First-principles data

We ran r2SCAN meta-GGA on a Zn atom (bonded to 4 O; 3.59 Å from the defect) at an O vacancy holding one H (charge -1; as H on metal; the missing O was bonded to 2 In and 1 Zn; nearest metals In at 1.5 Å, In at 1.8 Å, Zn at 2.1 Å, Ga at 3.3 Å and Zn at 3.5 Å) in a-InGaZnO4 (low density, 5.24 g/cc) (remark: not checked against measurements; a learned potential made the glass; it may ionize in a larger cell; metals trap two of the electrons, and in HSE06 such forms are almost never as stable as charge +1; without the cell's charged background, about 0.2 eV higher per unit of positive charge; with the core hole its sign may differ) and found that its initial-state contribution to the Zn 1s binding energy shift from the average over Zn atoms in the defect-free film is -0.26 eV and its initial-state Zn 1s core-level shift (CLS) from the same atom's binding energy in the pristine structure is 0.13 eV.